crystal, space group, case, theory, remark, result, measured
rhombohedral VMn2GaO6, "R3, rhombohedral", "+1.6% (0001) biaxial strain, out-of-plane dimension fixed", HSE06 hybrid DFT, -, largest spin moment on one atom 4.271 μB, -
monoclinic Zr2VS4Te2, "Cm, monoclinic", [010]–[001] shear strain: +4.5%, HSE06+D3(BJ), -, largest spin moment on one atom 1.810 μB, -
trigonal TlNiAlF6, "P312, trigonal", -, TPSS, -, largest spin moment on one atom 1.705 μB, -
trigonal BaIrPtO6, "P312, trigonal", -, LAK, -, largest spin moment on one atom 1.491 μB, -
rhombohedral MnBO3, "R-3c, rhombohedral", lattice parameters set to YbBO3 values, HSEsol, -, largest spin moment on one atom 4.265 μB, -
monoclinic C14H20CuF12N2O2, "P2/c, monoclinic", at 1.5 GPa, r²SCAN+D3(BJ)-ATM, -, largest spin moment on one atom 0.617 μB, -
CuFeS2, I-4, +1.5% uniaxial strain along [001], GGA-PBEsol, doubtful: the cell may not be fully relaxed, largest spin moment on one atom 2.783 μB, "unstrained CuFeS2 (chalcopyrite, I-42d): ordered moment = 3.9 μB (for Fe)"
Y2Mo2O7, Fd-3m, +1% biaxial strain in the (001) plane, HSE06 hybrid DFT, -, largest spin moment on one atom 1.804 μB, -
trigonal CuCoRhF6, "P312, trigonal", -, r²SCANh, -, largest spin moment on one atom 2.778 μB, -
CoMn3, P4/nmm, -, BEEF-vdW, doubtful, largest spin moment on one atom 0.000 μB, -
triclinic Mg2MnTeO6, "P1, triclinic", up-up-down spin configuration, HSE06 hybrid DFT, -, largest spin moment on one atom 4.552 μB; energy relative to the parallel start -5.683 meV per Mn atom, -
hexagonal Rb2MnF6, -, ferromagnetically ordered, WC, -, largest spin moment on one atom 2.677 μB, -